gas-phase dissociative electron attachment e⁻ + SeH(OtBu) → SeH⁻ + OtBu by ωB97M-V//ωB97X-D3(BJ) (remark: not checked against measurements) -> reaction threshold energy from thermochemistry at 0 K 0.08 eV
diamond cubic Si, Ti interstitial defect (Ti_i), total magnetic moment 3 μB for q = +1 and 2 μB for q = 0 by HISS (remark: this level is far from its measurements; such values missed their lab check) -> classical (Franck-Condon) emission energy for radiative hole capture at charge 0 1.37 eV